HSE06 gives monoclinic Rb2ZnSiS4 [C2, no. 5] an E_form of -1.2 eV per atom. r2SCAN+D4 gives orthorhombic C2N2S3 [Pnma, no. 62] an E_form of 0.4 eV per atom.